Computed values

[r2SCAN+rVV10] (001)-oriented polar orthorhombic HfO2 (space group Pca2_1) between short-circuited (0001)-oriented ruthenium electrodes, 8 cation planes thick, hcp Ru strained to fit the film, abrupt single-domain model, polarization counted from cubic fluorite, polarized from bottom to top, with one O moved from the film's outermost layer into the electrode at the bottom interface, one per 79 Å², neutral cell, planes counted from the interface that the polarization points away from (remark: not checked against measurements; the electrode is strained by up to 6.4%; the moved atom left the layer that it was put in): density of states at the Fermi level in cation plane 1 = 0.068 per eV per cation, density of states at the Fermi level in cation plane 2 = 0.0038 per eV per cation, density of states at the Fermi level in cation plane 3 = 0.00025 per eV per cation, density of states at the Fermi level in cation plane 4 = 2e-05 per eV per cation, density of states at the Fermi level in cation plane 5 = 4.9e-05 per eV per cation, density of states at the Fermi level in cation plane 6 = 0.00052 per eV per cation
[DFT (r2SCAN)] bare MgO(100), recoil ejection of Mg from the surface, kick 50° from the outward normal at a random open azimuth to the Mg atom, which has 5 Mg-O bonds to the surface and lies 0.04 Å below the highest atom, 1.41 nm² cell at 0 K: mean length of its Mg-O bonds to the surface (before the kick) = 2.10 Å, Bader charge of the kicked Mg (before the kick) = 1.67 e, mean Bader charge of the O bonded to it (before the kick) = -1.67 e
[DFT (PBEsol)] rhombohedral lanthanum aluminum oxide, interstitial zinc atom, in the lowest-energy configuration along its migration path (remark: rough, as the host's stress is far from linear; not checked against measurements): lowest principal value of the elastic dipole (positive if it expands the crystal) (charge +2, Fermi level at the valence band top) = 14.2 eV, middle principal value of the elastic dipole (positive if it expands the crystal) (charge +2, Fermi level at the valence band top) = 18.2 eV, highest principal value of the elastic dipole (positive if it expands the crystal) (charge +2, Fermi level at the valence band top) = 33.3 eV
[hybrid DFT (HSE06)] rutile germanium oxide (P42/mnm, tetragonal), silicon-gallium pair (Si_Ge–Ga_Ge), charge +1, spin 1, about Cs symmetry, nucleus: Si with 6 O at 1.73 to 1.85 Å, part of the defect, 4.62 Å from the atom with the most spin: net spin on the atom (in its Voronoi cell) = -0.011 electrons, net s spin on the atom (in its PAW sphere) = -0.002 electrons, net p spin on the atom (in its PAW sphere) = -0.006 electrons, net d spin on the atom (in its PAW sphere) = -0.003 electrons
[r2SCAN+rVV10] diamond(100)-(2×1), with one F on each dimer atom, etch step (*C)2CF2 + H(g) → (*C)CHF2 + *C• (H• breaking the C-C back bond; once the site has reacted with 1 F2), 1.01 nm² cell: Bader charge of the reacting H atom at the transition state = 0.16 e
[hybrid DFT (HSE06)] C-type yttrium(III) oxide, oxygen-germanium pair (O_i–Ge_Y), charge 0, spin 1/2, on the Y site with 6 O at a mean 2.28 Å, about C1 symmetry, nucleus: Y with 7 O at 2.18 to 2.61 Å, 2.18 Å from the atom with the most spin (remark: this charge is never the stable one; the isotropic part lacks core polarization): principal ⁸⁹Y hyperfine value (smallest in size) = 1.97 MHz, principal ⁸⁹Y hyperfine value (middle in size) = 3.13 MHz, principal ⁸⁹Y hyperfine value (largest in size) = 3.57 MHz
[rev-vdW-DF2] the reaction Mo(N(CH3)2)4* → Mo(CH3NCH2)(N(CH3)2)3* + H* on Si-terminated tetragonal MoSi2(112) precovered with 3.6 N(CH3)2 per nm², 1.65 nm² cell (remark: this method missed its lab check on clean surfaces' barriers): activation barrier from the adsorbed reactant = 1.04 eV, energy of the transition state relative to the gas-phase reactant = 0.30 eV
[r2SCAN+rVV10 on r2SCAN geometries] amorphous Nb2O5 with one added Zn atom, EF = (E_VBM + E_CBM)/2 (remark: not checked against measurements; a learned potential made the glass): most stable charge state = 2 e
[RPBE] hexagonal cobalt (Co) (P63/mmc, hexagonal), constant hydrostatic P = 4 GPa, tension ∥ [0001], other σij relaxed, σ and ε referenced to the state under P alone (remark: past the first instability in PBEsol): true tensile stress (at 27.5% tensile strain) = 36.2 GPa, true tensile stress (at 30% tensile strain) = 36.2 GPa, true tensile stress (at 32.5% tensile strain) = 35.9 GPa, true tensile stress (at 35% tensile strain) = 35.5 GPa, true tensile stress (at 37.5% tensile strain) = 35.0 GPa
[r2SCAN+rVV10] cristobalite-like germanium diselenide (I-42d, tetragonal), substitutional barium impurity at the germanium site (remark: a lower state may be missing): unpaired electrons (charge -1) = 1
[optB88-vdW//rev-vdW-DF2] the reaction RuO3(OH)* → RuO3* + OH* on Al/Ru-terminated RuAl(110) (remark: this method puts whole depositions too far uphill): reaction energy (each species adsorbed separately) = -0.11 eV
[rev-vdW-DF2] interstitial O in the subsurface of Co/Si-terminated CoSi(100), most favorable subsurface site in the 2.15–4.3 Å depth range for the most weakly adsorbed atom at a coverage of 10.3 O atoms per nm² (8 per supercell), the rest left on the surface: largest displacement of a host atom (in the cell, from all its O atoms together) = 0.44 Å, strain energy of the host lattice (in the cell, from all its O atoms together) = 3.90 eV
[HSE06 on r2SCAN geometries] amorphous In-Ga mixed oxide with a molar In-to-Ga ratio of 1:5, Ga atom (bonded to 5 O; 2.95 Å from the defect) at an O vacancy holding two H (charge +2; as one H on metal and a hydroxyl; the missing O was bonded to 1 In and 2 Ga; nearest metals Ga at 1.8 Å, Ga at 1.9 Å, In at 2.5 Å, Ga at 3.2 Å and Ga at 3.6 Å) (remark: such values missed their lab check; a learned potential made the glass): quadrupole coupling C_Q of ⁷¹Ga = -5.5 MHz
[LAK on r2SCAN geometries] amorphous indium gallium zinc oxide with an atomic ratio of In:Ga:Zn = 2:1:1, O atom (bonded to 2 In, 1 Ga and 1 Zn; 2.74 Å from the defect) at an O vacancy with one H 2.9 Å away (charge -1; as H on metal; the missing O was bonded to 2 In, 1 Ga and 1 Zn; the metals nearest to the vacant site are Ga at 1.6 Å, In at 1.9 Å, Zn at 2.3 Å, In at 2.3 Å and Zn at 3.0 Å) (remark: such values missed their lab check; a learned potential made the glass; it may ionize in a larger cell; metals trap two of the electrons, and in HSE06 such forms are almost never as stable as charge +1): quadrupole coupling C_Q of ¹⁷O = -3.12 MHz
[HSE06 on r2SCAN geometries] cubic SrTiO3 (Pm-3m) with Mo on 12.5% of the Ti sites (2.1×10²¹ cm⁻³), periodic array of neutral dopants, at the undoped r2SCAN lattice, no spin-orbit coupling (remark: not checked against measurements; its carriers are neither clearly free nor bound): theoretical mean energy of the second-lowest majority-spin impurity band in the gap (above the valence band edge) = 2.61 eV, theoretical bottom of the second-lowest majority-spin impurity band in the gap (above the valence band edge) = 2.13 eV, theoretical top of the second-lowest majority-spin impurity band in the gap (above the valence band edge) = 2.83 eV, filling of the second-lowest majority-spin impurity band in the gap = 96 %, share on Mo of the second-lowest majority-spin impurity band in the gap = 62 %, share on Mo's neighbors of the second-lowest majority-spin impurity band in the gap = 16 %
[DFT (r2SCAN)] amorphous In-Zn mixed oxide with a molar In-to-Zn ratio of 1:5, O atom (neighbours Zn at 1.99 Å (which has 3 O), Zn at 2.09 Å (5 O), Zn at 2.17 Å (4 O), Zn at 2.21 Å (4 O), In at 2.23 Å (6 O); 2.63 Å from the defect) at an O vacancy holding one H (charge +1; as H on metal; the missing O was bonded to 4 Zn; nearest metals Zn at 1.9 Å, Zn at 1.9 Å, Zn at 2.1 Å, Zn at 2.6 Å and Zn at 3.2 Å) (remark: not checked against measurements; a learned potential made the glass; without the cell's charged background, about 0.2 eV higher per unit of positive charge; with the core hole its sign may differ): initial-state O 1s binding-energy shift (relative to its element's mean in the defect-free film) = 0.11 eV, initial-state O 1s binding-energy shift (relative to the same atom without the defect) = 0.35 eV
[harmonic transition-state theory on r2SCAN+rVV10//rev-vdW-DF2] reaction Ir(C2H4)2(Cp)* → Ir(cyclo[CCHCHCHCH])(C2H4)2* + H* on Ir(111) precovered with 5.6 NH per nm², in-plane cell area 1.61 nm² (remark: the same calculation in rev-vdW-DF2 missed its lab check on clean surfaces' barriers; counts from the reactant's rearranged layer; the search may have missed a lower arrangement of the layer; may be too fast, as any rise to the separated fragments isn't counted): log10 of the reaction probability per collision from the gas (300 °C, if the layer doesn't block it) = -0.1
[r2SCAN+rVV10] GaN(10-10) facet whose top Ga atoms each carry one NH2 and whose top N atoms each carry one H, etch step *NH + HI(g) → I (held as an anion, near the surface but with no covalent bond to it) + *NH-H (HI splitting its H-I bond), simulation cell of 0.99 nm² (remark: not checked against measurements; other bonds change too): reaction energy (from the separated reactants to the product) = -1.83 eV
[hybrid DFT (HSE06)] Si dangling bond with two Si and one O back bonds near the Si(001)/HfSiO4 interface, 0.6 Å into the Si from interface 2, the lower (001) face of Si against HfSiO4, total charge 0, reaction: Si• + HF → Si-F + H (remark: one path at one site in one model; an end point may not be fully relaxed; not checked against measurements): reaction energy from separated reactants to separated products = -0.01 eV
[DFT (r2SCAN)] hexagonal niobium disilicide (NbSi2) (P6222, hexagonal), oxygen trapped by the niobium vacancy, O coordinated by 3 Si (remark: not checked against measurements): binding energy of interstitial O to the vacancy (positive if they attract, without zero-point energy) = 1.59 eV, binding energy of interstitial O to the vacancy (positive if they attract, with zero-point energy) = 1.59 eV
[ωB97M-V//ωB97X-D3(BJ)] gas-phase dissociative ionization e⁻ + BMe2(NC4H8) → BMe2 + NC4H8⁺ (rearranged) + 2 e⁻, ligand: pyrrolidino (remark: not checked against measurements): thermochemical threshold energy at 0 K = 10.55 eV
[rev-vdW-DF2//r2SCAN+rVV10] F-terminated Si(110) (one F per surface Si atom), etch step (*Si)(*SiF)2SiF + Cl(g) → (*Si)(*SiF)SiClF + *SiF• (Cl• breaking the Si-Si chain bond), simulation cell of 1.25 nm² (remark: r2SCAN+rVV10 missed its lab check on barriers; a barrierless path may exist; a lower path may exist; any barrier to the etchant's arrival is left out; other bonds change too; semilocal DFT tends to lower or remove radicals' barriers; the saddle covers only a later part of the step; the saddle covers only part of the step; the saddle may be that of another motion): reverse barrier = 0.86 eV
[r2SCAN+rVV10//rev-vdW-DF2] Al(iPr-amd)Cl2 adsorbed on Al-terminated Ni2Al3(10-11), iPr-amd: N,N'-diisopropylacetamidinate (remark: the same calculation in rev-vdW-DF2 missed its lab check; some starts fell apart, so it may be short-lived): adsorption energy (negative if bound) = -1.82 eV, formation energy (against Al(s), CH4(g), NH3(g), HCl(g) and H2(g)) = 1.95 eV
[rev-vdW-DF2] bond cleavage in ScI3* yielding ScI2* and I* on the Al/Sc-terminated (111) facet of Al3Sc decorated with Sc adatoms at 10.3 nm⁻², in-plane cell area 1.16 nm² (remark: the saddle has no imaginary mode on a rigid slab): Sc-I distance in the transition state (breaking bond) = 3.45 Å, net Bader charge on the adsorbate in the transition state = -1.86 e, zero-point correction to the forward barrier = -0.01 eV
[r2SCAN+rVV10] pristine C54 TiSi2(001), surface Ti atom (bonded to 7 Si, and to N of the adsorbate; 0.2 Å above the adsorbate-free surface's top heavy atom) beside reacted HfCp(NMe2)3 (split into C6H18HfN3 (on Si and Ti) and C5H5 (on Ti)), 0.64 nm⁻² coverage (remark: the thin slab distorts; the surface is metastable, as it has a lower form; other products may be lower): shortest bond length Ti-Si = 2.61 Å, longest bond length Ti-Si = 2.86 Å, bond length Ti-N (to the adsorbate) = 2.16 Å
[rev-vdW-DF2//r2SCAN+rVV10] otherwise H-covered cubic SiC(001)-2×1 (3C polytype), reaction Cl* + H* → HCl(g) (recombinative desorption) at the two atoms of one dimer (Si-Cl and Si-H), A = 1.52 nm² per surface cell (remark: not checked against measurements): reaction energy (to the separated products) = 3.63 eV
[r2SCAN with HSE06 band edges + a hydrogenic model with r2SCAN's band mass] cubic Mg1 Se8 Zn7 (F-43m, cubic), substitutional lanthanum impurity at the zinc site, chemically ordered alloy, 4b site, 4 Se neighbors, mean bond length 2.47 Å (remark: less sure for a partly filled d or f shell; the host's gap may be too narrow; this method missed its lab check): transition level above valence band (+1/0) = 2.47 eV, transition level below conduction band (+1/0) = 0.02 eV
[ωB97M-V with measured sublimation enthalpies] the reaction Ru(Me-amd)2(CO)2(g) + chd(g) → Ru(s) + cyclo[CH2CH2CH2CH2CHCH](g) + 2 CH3NC(CH3)NCH2(g) + 2 CO(g), Me-amd: N,N'-dimethylacetamidinate, chd: 1,3-cyclohexadiene (remark: this method missed its lab check): reaction enthalpy at 298 K = 1.86 eV
[hybrid DFT (HSE06)] zircon (ZrSiO4), interstitial nitrogen (N_i) diffusion, path: the lowest for long-range travel, charge -3 (remark: a rival form or path lies close; not checked against measurements): migration volume (positive if pressure raises the barrier) = -5.0 Å³, slope of the migration barrier with tensile biaxial strain in the (001) plane = 133 meV/%, slope of the migration barrier with tensile strain under uniaxial stress along [100] (minimum over orientations) = 62 meV/%, slope of the migration barrier with tensile strain under uniaxial stress along [100] (maximum over orientations) = 65 meV/%
[DFT (r2SCAN)] Cu replacing Ir at the metastable variant of the coincidence interface between IrAl(110) and α-quartz SiO2(0001) with O termination, area per solute 1.27 nm², supercell with 10:6 surface cells, rotation angle 0°, in-plane strains in SiO2 of 1.4% and -0.6% (remark: not checked against measurements; an idealized interface, with no sites tried inside the SiO2; the partner has distorted; the clean interface may be only metastable; the host has moments that may be an artifact; the conductor would break within itself first; the fracture surfaces are metastable; the bare oxygen-rich face may have a lower form): free-surface segregation energy from a substitutional site in bulk IrAl (negative if bound) (solute on the IrAl fracture surface) = -2.03 eV
[DFT (PBEsol)] antipolar orthorhombic (Pbca) HfO2 with Y on 3.12% of the cation sites and V on 3.12% of the cation sites, stress-free, one quasi-random Hf30YVO64 cell (remark: not checked against measurements): energy relative to the polar Pca21 phase = -13.1 meV per formula unit
[r2SCAN+rVV10] wurtzite Al0.67Sc0.33N(0001) capacitor with short-circuited Pt(111) electrodes, 8 cation planes, ordered alloy with zigzag minority-cation chains, fcc Pt in-plane strained to the film, abrupt interfaces and one domain, metal atoms of the top electrode's first plane replaced by Nb, polarization pointing into the film from the top interface (remark: not checked against measurements; an electrode reconstructed): out-of-plane zero-field polarization of the structure in the film's middle (counted from the layered hexagonal structure) = 113.4 μC/cm², electric displacement field in the film's middle = 117.6 μC/cm², out-of-plane strain in the film's middle (relative to the bulk at the same in-plane lattice) = 0.9 %